Q: What does PET-OMat-S (machine-learned potential) give for ordered Sn1.5Si1.5Pb (space group P3m1)?
A: The Voigt–Reuss–Hill shear modulus is 24.19 GPa, the Young's modulus (Voigt–Reuss–Hill average) is 60.83 GPa, the elastic modulus C11 is 76.16 GPa, the elastic modulus C12 is 28.93 GPa, the elastic modulus C13 is 19.70 GPa and the elastic modulus C33 is 87.47 GPa.